* Ag3Au2 in Immm, No. 71, +5.4% shear, axes [010] and [100]: DFT-r2SCAN (remark: doubtful: two programs disagree under PBEsol) shortest Ag–X distance (X in the first shell) 2.854 angstrom
* Al4AgMgBa2 in C2/m, No. 12, [010] axis strained uniaxially by -1.6%: DFT-r2SCAN (remark: doubtful: the k-mesh, or the interpolation on it, may be too coarse) shortest Ag–X distance (X in the first shell) 2.646 angstrom, distance from silver to the furthest atom in its first coordination sphere 2.649 angstrom
* Ag5Sc in C2/m, No. 12: DFT-r2SCAN shortest Ag–X distance (X in the first shell) 2.894 angstrom, distance from silver to the furthest atom in its first coordination sphere 3.024 angstrom